Simulation summary

According to PBEsol ΔSCF on r2SCAN+rVV10 geometries, a C atom (in a molecule with no bond to the surface; bonded to 3 H and Si; one of 3 alike) of intact adsorbed SiMe3(NH2) on α-cristobalite SiO2 (101) with silanol number α_OH = 4.9 nm⁻² (single silanols) (at a coverage of 0.61/nm²) (remark: not checked against measurements) has a core-level C 1s binding-energy shift (relative to C bonded to 3 H and Si in gaseous SiMe3(NH2)) of -0.02 eV.